Computed values

crystal & symmetry & system & functional & remark & classical capture barrier from the configuration-coordinate curves (hole capture at charge +1) [eV] \\
\hline
monoclinic hafnium dioxide & P2$_1$/c & substitutional rhenium on the hafnium site (Re$_{Hf}$), N↑ − N↓ equivalent to 1 μB at q = +2 and 2 μB at q = +1 & DD-r²SCAN & the host also self-traps holes; from an extrapolated curve; such barriers missed their lab check, and real ones can be far lower & 0.38 \\